## TaNbSn (110) (space group I4mm, #107), slab thickness = 12.4 Å
HSEsol results
remark: doubtful: it includes the strain energy of another functional's geometry
γ$_{surf}$: 1.97 J m⁻²

## Zr2Pt2SSe7 (space group P3m1), Bi substituting for Se (site 3 of 7), 1 in 21
LDA results
DOS within ~0.4 eV of E$_F$: 0.272 states/eV per atom